At the HSEsol+SOC level, Ba5Cd6 (space group P-6m2) shows a N(E) within ~0.4 eV of EF of 0.776 states/eV per atom. According to HSE12s, Ca3Pt2Rh2Ge4 (space group Immm) has a N(E) within ~0.4 eV of EF of 0.320 states/eV per atom. At the r2SCAN meta-GGA level, a neutral vacancy on the Mg sublattice (V_Mg) (8-fold site) in Mg10LaPd2 (space group P-1) (26 atoms per supercell) shows a N(E) within ~0.4 eV of EF of 0.477 states/eV per atom. According to optPBE-vdW, a neutral O interstitial (O_i) in CoPdNi2 (space group I-4m2) (32 atoms per supercell) has a N(E) within ~0.4 eV of EF of 1.310 states/eV per atom, a spin polarisation in the vicinity of the Fermi level of -63.33 % and a largest on-site spin moment of 1.801 μ_B. At the DFT (PBEsol) level, YTiCu5Pd (space group Pmm2) shows a N(E) within ~0.4 eV of EF of 0.593 states/eV per atom and a mixing enthalpy with respect to Pmm2 YTiPd6 and Pmm2 YTiCu6 of -16.30 meV atom⁻¹. According to AM05, Ni12Sn3Sb (space group P4/mmm) has a N(E) within ~0.4 eV of EF of 0.623 states/eV per atom. According to DFT (PBEsol), Hf7TiTa4Fe4 (space group C2/m) (remark: doubtful: it relaxed to a cell whose proportions differ from the given one's by over 8%) has a N(E) within ~0.4 eV of EF of 1.011 states/eV per atom, a spin polarisation in the vicinity of the Fermi level of 1.20 %, a largest on-site spin moment of 0.720 μ_B and a mixing enthalpy with respect to I4/mmm Ti2TaFe and I4/mmm Hf2TaFe of 10.95 meV atom⁻¹. According to HSE06 hybrid DFT, TiTaRu6 (space group P4/mmm) has a N(E) within ~0.4 eV of EF of 0.824 states/eV per atom. At the AM05 level, NaCu4Se2S2 (space group P3m1) shows a N(E) within ~0.4 eV of EF of 0.279 states/eV per atom. At the DFT (PBEsol) level, a neutral vacancy on the Hf sublattice (V_Hf) (17-fold site) in Hf5Ge3N (space group P63/mcm) (36 atoms per supercell) shows a N(E) within ~0.4 eV of EF of 0.438 states/eV per atom. At the DFT-LDA level, V substituting for Pt in fluorite-type PtAl2 (space group Fm-3m) (1 in 8) shows a N(E) within ~0.4 eV of EF of 0.512 states/eV per atom and a spin polarisation in the vicinity of the Fermi level of -3.21 %. At the DFT (PBEsol) level, a Si atom occupying a Ga lattice site (Si_Ga) in W2Rh9Ga (space group P4/mmm) (1-in-4 replacement) shows a N(E) within ~0.4 eV of EF of 0.657 states/eV per atom. At the r2SCAN meta-GGA level, TaW4N5 (space group Cm) shows a N(E) within ~0.4 eV of EF of 0.447 states/eV per atom. According to DFT (PBEsol), ordered Pt2Al0.5Ga0.5 (space group Pmc21) has a N(E) within ~0.4 eV of EF of 0.407 states/eV per atom. At the DFT (PBEsol) level, Ge substituting for Bi in Ba3BiO (space group Pm-3m) (1 in 8) (remark: doubtful) shows a N(E) within ~0.4 eV of EF of 0.565 states/eV per atom. At the r²SCAN+SOC level, an As atom occupying a Si lattice site (As_Si) in ZrCoSiGe (space group R3m) (As doping level: 25%) shows a N(E) within ~0.4 eV of EF of 0.492 states/eV per atom.